In₄CuAg (Cccm), Ni on the Cu site (Ni_{Cu}), 1 in 6 | r²SCAN (remark: doubtful) | electronic DOS in a window of about ±0.4 eV centered on the Fermi energy 0.347 states/eV per atom
NbTi2C3 (P-3m1), (10-10) surface, 5.3 Å film | HSE | electronic DOS in a window of about ±0.2 eV centered on the Fermi energy 0.198 states/eV per atom
KBe4As3 (P4/mmm), neutral As vacancy (8-fold site), 32-atom cell | r²SCAN (remark: doubtful) | total magnetic moment per cell 1 μ_B
CdNaPS₄ (I4̄), (100) face, 12.8 Å film | HSEsol | electron affinity 3.22 eV
Ta4WTe10 (Cm), neutral Te vacancy (site 2 of 10), 45-atom cell, from the pure elements | MACE-MPA-0 (machine-learned potential) (remark: doubtful: it includes the strain energy of another functional's geometry) | E_form 1.55 eV
NbYO₄ (I4₁/amd) | SevenNet-0 (machine-learned potential) | elastic modulus C44 5.91 GPa | highest zone-center phonon frequency of the computed cell 884.3 cm⁻¹ | Poisson's ratio (Hill) 0.414
Bi₂Sr₅O₂ (P4/mmm), Sc on the Sr site (Sc_{Sr}) (12-fold site), 1 in 20 | r²SCAN | a-axis length 5.061 Å | length of lattice vector c 10.09 Å | doped-site bond distance d_avg, averaged over the 2 nearest neighbours 2.056 Å | volume change per atom -0.833 %
YZr2Pd9 (P4/mmm) | optB88-vdW | electronic DOS in a window of about ±0.4 eV centered on the Fermi energy 0.143 states/eV per atom